{"compound": "appearance of F⁺ from gaseous ZrF(OH)₃ under electron impact (co-products: Zr(OH)₃ + 2 e⁻)", "method": "B2GP-PLYP-D3(BJ)//ωB97X-D3(BJ)", "remark": "not checked against measurements", "thermochemical threshold energy at 0 K [eV]": 24.05}
{"compound": "gas-phase dissociative electron attachment e⁻ + GaEtCl → GaEt + Cl⁻", "method": "r²SCAN-D4//ωB97X-D3(BJ)", "remark": "not checked against measurements", "thermochemical threshold energy at 0 K [eV]": -0.29}
{"compound": "gas-phase dissociative ionization e⁻ + YMe3 → YMe2 + CH3⁺ + 2 e⁻", "method": "ωB97M-V//ωB97X-D3(BJ)", "remark": "not checked against measurements", "thermochemical threshold energy at 0 K [eV]": 12.62}
{"compound": "the gas-phase dissociative ionization e⁻ + ReO(OH) → ReO + OH⁺ + 2 e⁻", "method": "B2GP-PLYP-D3(BJ)//ωB97X-D3(BJ)", "remark": "not checked against measurements; a ground state's spin is unsure; lacks the spin-orbit correction", "thermochemical threshold energy at 0 K [eV]": 18.03}
{"compound": "the gas-phase dissociative electron attachment e⁻ + SiCl2(OH)2 → SiCl2(OH)⁻ + OH", "method": "r²SCAN-D4//ωB97X-D3(BJ)", "remark": "not checked against measurements", "thermochemical threshold energy at 0 K [eV]": 3.08}
{"compound": "gas-phase ion-pair formation e⁻ + ZnH(SMe) → Zn(SMe)⁺ + H⁻ + e⁻", "method": "PBE0-D3(BJ)//ωB97X-D3(BJ)", "remark": "not checked against measurements", "thermochemical threshold energy at 0 K [eV]": 10.37}
{"compound": "gas-phase ion-pair formation e⁻ + MoCl3(PMe3)2 → MoCl3(PMe3)⁻ + PMe3⁺ + e⁻", "method": "r²SCAN-D4//ωB97X-D3(BJ)", "remark": "not checked against measurements", "thermochemical threshold energy at 0 K [eV]": 6.96}
{"compound": "reaction (CF₃)₂CHOH(g) + e⁻ → CF₃CH(CF₂)OH⁺(g) + F⁻(g) + e⁻", "system": "parent molecule: hexafluoroisopropanol", "method": "B2GP-PLYP-D3(BJ)//ωB97X-D3(BJ)", "remark": "not checked against measurements", "thermochemical threshold energy at 0 K [eV]": 10.23}